Computed values

According to DD-PBE0 on HSE06 geometries, a scandium–copper defect pair (Sc_Hf–Cu_i) in baddeleyite-type HfO2 (charge +1, spin 1/2, about C1 symmetry, nucleus: Sc with 7 O at 2.05 to 2.33 Å and 1 Cu at 2.51 Å, part of the defect, 2.51 Å from the atom with the most spin) (remark: not checked against measurements) has a quadrupole coupling eQVzz/h of ⁴⁵Sc of 11.5 MHz. At the DD-PBE0 on HSE06 geometries level, a fluorine–scandium defect pair (FO–ScHf) in ordered Hf0.5Zr0.5O2 [Pc, no. 7] (polar orthorhombic phase, Hf and Zr in alternate (001) planes, charge +1, spin 1/2, on the O site with 2 Hf and 1 Zr at a mean 2.11 Å, about C1 symmetry, nucleus: Sc with 6 O at 2.07 to 2.25 Å and 1 F at 2.15 Å, part of the defect, 2.25 Å from the atom with the most spin) (remark: not checked against measurements; a lower, rearranged state exists) shows a quadrupole coupling eQVzz/h of ⁴⁵Sc of 17.1 MHz. At the PBEsol on HSE06 geometries level, a scandium–vacancy defect pair (ScAl–VAl) in AlN (charge 0, spin 3/2, about Cs symmetry, nucleus: Sc with 4 N at 2.00 to 2.11 Å, part of the defect, 4.44 Å from the atom with the most spin) (remark: not checked against measurements) shows a quadrupole coupling eQVzz/h of ⁴⁵Sc of -17.9 MHz.